DFT results

Compound; Symmetry; Functional; Remark; Hole eff. mass (directional harmonic avg.) [mₑ]
intermetallic NbIrPb; F-43m; LDA; doubtful; 0.693
tetragonal BiOBr; P4/nmm; LDA; -; 1.032